Calculated properties

monoclinic Ga2AlNAs2 (Cm, monoclinic), neutral V(As) center (next to 1 Al and 3 Ga), 36 atoms per supercell by hybrid DFT (HSE06) => average DOS within approximately ±0.4 eV of the Fermi level 0.077 states/eV per atom
(11-20) rhombohedral Hf3N4 surface (R-3m, rhombohedral), t_film = 5.1 Å by DFT (r2SCAN) => ionization potential (IP) 3.31 eV
(11-20) rhombohedral Cd2Zn3S2Se3 surface (R3m, rhombohedral), t_film = 8.0 Å by Stillinger-Weber (force field) => surface formation energy 0.90 J m-2
Ti4AuZn (P4/mmm) by DFT (PBEsol) => lowest zone-center optical phonon frequency (negative if imaginary) 82.91 1/cm
Fe2Pt2Ni5, (100) film, about 12 Å thick (on the ordered crystal's own axes), with Pd for the outermost Ni by hybrid DFT (HSE06) => magnetization M 1.10 μ_B/atom
MgIrGe (P-62m), (10-10) surface, 5.7 Å film by SevenNet-0 (machine-learned potential) => surface formation energy 1.25 J m-2
(100) tetragonal ZrPt7Ge2 surface (I4/mmm, tetragonal), t_film = 6.0 Å by mBEEF (remark: doubtful: it includes the strain energy of another functional's geometry) => surface formation energy 1.87 J m-2
hexagonal Zr12Al5InN6 (P-62m, hexagonal) by PET-OMat-S (machine-learned potential) => vt (polycrystal) 3.662 km/s, θD^el 472.6 K
rhombohedral NiAg2Al5 (R3m, rhombohedral), Zn(Ag) center (next to 6 Ag and 6 Al), 1 out of 8 by WC => average DOS within approximately ±0.4 eV of the Fermi level 0.426 states/eV per atom
monoclinic WAlO4 (C2/m, monoclinic), P(O) center (site 1 of 3), 6.25% P doping by DFT (r2SCAN) (remark: doubtful) => net spin magnetic moment per cell 0.500 Bohr magnetons, largest atomic spin magnetic moment 0.100 Bohr magnetons
monoclinic Ti3MoGe8 (Pm, monoclinic) by BEEF-vdW (remark: doubtful: it includes the strain energy of another functional's geometry) => mixing energy relative to TiGe2 and MoGe2 in the Pnma structure 54.89 meV/atom
Ba3Sr2Al5Sn (P-6m2), Hg substituting for Al (4-fold site), 1 in 20 by DFT (r2SCAN) => lattice parameter a 6.004 Å, lattice parameter c 11.02 Å, average nearest-neighbor distance at the 4-coordinate dopant site 2.764 Å, volumetric strain based on volume per atom 0.533 %
FePd2O6, neutral Pd(Fe) center in a sheet, 36 atoms per supercell by r2SCAN+rVV10 (remark: doubtful: the cells may differ in a second way, such as a distortion that only some of them made, so their differences needn't come from the stated change) => CBM depth below vacuum 7.02 eV
tetragonal Hf2Si (I4/mcm, tetragonal), Pb(Si) center, 1 out of 8 by MN15-L => average DOS within approximately ±0.4 eV of the Fermi level 0.417 states/eV per atom
V5S4 (I4/m), (101) surface, 5.9 Å film by PBEsol+DMFT => long-time d-shell moment in the paramagnet (maximum over sites) 0.654 Bohr magnetons, largest instantaneous d-shell magnetic moment 2.036 Bohr magnetons, m*/m_band 1.510
NbFeGe (Pnma), (010) surface, 3.8 Å film by DFT (PBEsol) => surface formation energy 2.24 J m-2